First-principles data

formula	space group	system	functional	remark	result
AlY2MgN	No. 123	neutral antisite Mg on the Y sublattice, 40-atom supercell	HSE06 hybrid DFT	-	DOS within ~0.4 eV of EF 0.164 states/eV per atom
Sn2GeSi	Ama2	neutral Ge vacancy, 32-atom cell	optPBE-vdW	-	DOS within ~0.4 eV of EF 0.190 states/eV per atom
ZrTiSe4	P2/m	Zn substituting for Ti, 1 in 4	OFR2	-	DOS within ~0.4 eV of EF 0.368 states/eV per atom
Sn5Se5S	No. 12	-	DFT-LDA	-	DOS within ~0.4 eV of EF 0.425 states/eV per atom
Sn4Ag	No. 12	-	r2SCAN meta-GGA	-	DOS within ~0.4 eV of EF 0.420 states/eV per atom
ordered Sn0.4Si0.6	No. 8	neutral missing Si atom (site 2 of 6), 30-atom supercell	HSE06 hybrid DFT	doubtful: a label or description may not fit the structure that was computed	DOS within ~0.4 eV of EF 0.128 states/eV per atom
ordered Hf0.5Zr0.5Ge	No. 166	neutral missing Hf atom, 52-atom supercell	r2SCAN meta-GGA	-	DOS within ~0.4 eV of EF 0.299 states/eV per atom
UFe2Si2	I4/mmm	-	DFT (PBEsol)	-	DOS within ~0.4 eV of EF 1.240 states/eV per atom; spin polarization near EF 12.61 %; largest atomic spin magnetic moment 0.413 μB
Al6Ni3Pt2Ir	No. 99	neutral missing Ni atom (next to 8 Al, 1 Ir and 5 Ni), 48-atom supercell	r2SCAN meta-GGA	doubtful: a reported test of magnetic order or of stability may not show what is said of it	DOS within ~0.4 eV of EF 0.346 states/eV per atom
hexagonal TiB2	-	-	AM05	-	DOS within ~0.4 eV of EF 0.135 states/eV per atom
InAu12Pd3	No. 123	neutral antisite In on the Pd sublattice (site 1 of 2), 32-atom supercell	r2SCAN meta-GGA	-	DOS within ~0.4 eV of EF 0.328 states/eV per atom
MoNbS2Se2	No. 156	-	GFN1-xTB (tight binding)	doubtful: it relaxed to a cell whose proportions differ from the given one's by over 8%	DOS within ~0.4 eV of EF 0.520 states/eV per atom
VTe2	No. 164	substitutional Pt impurity at the vanadium site, 1 out of 9	r2SCAN+rVV10	-	DOS within ~0.4 eV of EF 0.589 states/eV per atom; spin polarization near EF 51.03 %; net spin magnetisation per cell 11.79 μB; largest atomic spin magnetic moment 1.776 μB
InCu3Ag	No. 2	neutral antisite Cu on the In sublattice, 30-atom supercell	optPBE-vdW	-	DOS within ~0.4 eV of EF 0.302 states/eV per atom
AlCu3Nb2	No. 194	neutral antisite Cu on the Al sublattice, 36-atom supercell	HSE06 hybrid DFT	-	DOS within ~0.4 eV of EF 0.520 states/eV per atom; spin polarization near EF -34.36 %; net spin magnetisation per cell 12.01 μB; largest atomic spin magnetic moment 1.008 μB
Sn4S6SeTe	P3m1	-	optB88-vdW	-	DOS within ~0.4 eV of EF 0.167 states/eV per atom
IrLaO4	No. 14	substitutional Co impurity at the Ir site, 1 out of 4	DFT (PBEsol)	doubtful: the cell isn't fully relaxed	DOS within ~0.4 eV of EF 0.645 states/eV per atom; spin polarization near EF -5.84 %; net spin magnetisation per cell 0.646 μB; largest atomic spin magnetic moment 0.741 μB
Zn4Au3Rh2	No. 164	neutral missing Au atom (next to 3 Au, 4 Rh and 7 Zn), 36-atom supercell	DFT-LDA	-	DOS within ~0.4 eV of EF 0.280 states/eV per atom
Sn3Au2	No. 194	neutral missing Sn atom (4-fold site), 40-atom supercell	DFT (PBEsol)	-	DOS within ~0.4 eV of EF 0.407 states/eV per atom
ordered Hg0.75Cd0.25S0.5Te0.5	No. 8	-	HSE06 hybrid DFT	-	DOS within ~0.4 eV of EF 0.053 states/eV per atom
MoTi4Si3	No. 65	-	SCAN+rVV10	-	DOS within ~0.4 eV of EF 0.727 states/eV per atom
ZnMg5	No. 155	-	WC	doubtful	DOS within ~0.4 eV of EF 0.326 states/eV per atom
VMnGa	I4mm	neutral Ga vacancy, 27-atom cell	r2SCAN+SOC	-	DOS within ~0.4 eV of EF 0.727 states/eV per atom
Al6Cu2CoIr3	No. 25	substitutional Pd impurity at the Cu site (14-fold site), 1 out of 8	DFT (PBEsol)	-	DOS within ~0.4 eV of EF 0.372 states/eV per atom; spin polarization near EF -3.74 %; net spin magnetisation per cell 1.614 μB; largest atomic spin magnetic moment 0.405 μB